[r2SCAN meta-GGA] MgAg2Au (I-4m2): DOS at the Fermi level = 0.27 per eV per atom
[r2SCAN meta-GGA] Rb2Mg3ScF12 (R-3m): EFG asymmetry parameter η at the Sc site = 0.00, absolute value of eQV_zz/h at the scandium nucleus = 7.34 MHz, max. NQR freq. (Sc) = 1.57 MHz
[r²SCAN+U] Sr2NiAsO6 (Fm-3m): per-atom electron population of the occupied Ni(3d) states = 8.1, centroid of the occupied Ni 3d PDOS (EF = 0) = -2.94 eV, per-atom electron population of the occupied As(4s) states = 0.6, centroid of the occupied As 4s PDOS (EF = 0) = -9.24 eV, per-atom electron population of the occupied As(4p) states = 1.1, centroid of the occupied As 4p PDOS (EF = 0) = -5.54 eV
[HSE06 hybrid DFT] HfLi₂Cs₂S₄ (#12): calculated minimum direct energy gap = 2.48 eV, calculated fundamental gap including spin–orbit effects = 2.45 eV, calculated minimum direct band gap with spin-orbit coupling = 2.45 eV
[r2SCAN meta-GGA] Pt₇MgAs₂ (#139): average Bader volume per Mg atom = 5.0 Å3, average Bader volume per Pt atom = 18.8 Å3, average Bader volume per As atom = 13.1 Å3
[r2SCAN meta-GGA] InRuSc₃ (#69): V/N = 21.3 A^3/atom
[r²SCAN+rVV10] ScSiTe₃ (#162): me* = 0.66 m_0
[r2SCAN meta-GGA] NbNiGe (Pnma): imaginary part of the dielectric constant due to interband transitions at 0.5 eV = 65, imaginary part of the dielectric constant due to interband transitions at 0.75 eV = 33, imaginary part of the dielectric constant due to interband transitions at 1 eV = 24, imaginary part of the dielectric constant due to interband transitions at 1.25 eV = 24, imaginary part of the dielectric constant due to interband transitions at 1.5 eV = 26, imaginary part of the dielectric constant due to interband transitions at 2 eV = 22
[r²SCAN with spin–orbit coupling] CsBr₄ (#14): energy separation of the spin-split valence bands = 0.00 meV, valence-band spin-splitting constant = 0.00 eV Å, spin splitting of the conduction band = 0.00 meV, SOC-induced spin-splitting parameter α (conduction band) = 0.00 eV Å
[r²SCAN+rVV10] Ba2PdSb2 (C2/m): imaginary part of the dielectric constant due to interband transitions at 3 eV = 7.9, imaginary part of the dielectric constant due to interband transitions at 5 eV = 6.5
[r2SCAN meta-GGA] BaSr2Pd2 (P4/mbm): product of resistivity and electron mean free path along the least favourable axis = 73.7 ×10⁻¹⁶ Ω m²
[r2SCAN meta-GGA] AlGa₆In₂ (#65): unscreened Drude plasma energy = 7.45 eV, lowest of the three principal unscreened plasma energies = 6.61 eV, energy of the lowest plasmon mode = 12.88 eV, negative of the ratio of the real to the imaginary part of the permittivity at 633 nm = 1.3, solar absorptance at zero transmittance = 16 %, luminous transmittance of a 10 nm thick film = 10 %
[r2SCAN meta-GGA] Y2RhGe (P21/m): imaginary part of the dielectric constant due to interband transitions at 0.5 eV = 59, imaginary part of the dielectric constant due to interband transitions at 0.75 eV = 32, imaginary part of the dielectric constant due to interband transitions at 1 eV = 43, imaginary part of the dielectric constant due to interband transitions at 1.25 eV = 31, imaginary part of the dielectric constant due to interband transitions at 1.5 eV = 20, imaginary part of the dielectric constant due to interband transitions at 2 eV = 17
[r2SCAN meta-GGA] Sr2MgZn3Ge4 (P-4m2): K0 = 61 GPa
[HSE06 hybrid DFT] Tl₃Cs₂F₅ (#12): calculated minimum direct energy gap = 3.52 eV, calculated fundamental gap including spin–orbit effects = 3.37 eV, calculated minimum direct band gap with spin-orbit coupling = 3.37 eV
[HSE06 hybrid DFT] Cs2NpV3F12 (R-3m): calculated band gap in one spin channel = 9.06 eV
[r2SCAN meta-GGA] Cu₃Pt₂Lu (#160): shortest Cu–Cu distance = 2.45 Å, dNN(Pt–Cu) = 2.56 Å, dNN(Lu–Pt) = 2.88 Å
[r²SCAN+rVV10] ZrP₂O₆F₂ (#164): slope of Eg versus pressure = -22.5 meV/GPa, calculated band-gap deformation potential dE_g/d ln V = 0.37 eV, calculated dE_g^dir/d ln V = 0.37 eV, bulk modulus = 16.3 GPa
[r2SCAN meta-GGA] Sc2Ir6C (Fm-3m): reflectance dip wavelength = 740 nm, R_min at the reflectivity dip = 44 %
[r²SCAN shifted to the HSE06 gap with spin–orbit coupling] La₂PoO₂ (#139): long-wavelength refractive index = 2.64, ε_inf = 6.99, optical constant n at 589 nm = 3.04, static electronic birefringence = 0.215, birefringence Δn at 589 nm = 0.472, direct absorption edge (α = 1 μm⁻¹) = 1.93 eV
[r²SCAN+U shifted to the HSE06 gap] BaCuFeCmO₅ (#99): refractive index perpendicular to the c axis at 589 nm = 2.44, c-axis refractive index at 589 nm = 2.14
[r²SCAN+U] KNi₃P₃O₁₁ (#14): dNN(P–O) = 1.49 Å, dNN(Ni–O) = 2.01 Å, dNN(K–O) = 2.76 Å
[r²SCAN+U] CuSc2(P2O7)2 (P21/c): dNN(P–O) = 1.50 Å, dNN(Cu–O) = 1.93 Å, dNN(Sc–O) = 2.02 Å
[r²SCAN+rVV10] La₅Se₇ (#12): calculated electronic band gap = 0.00 eV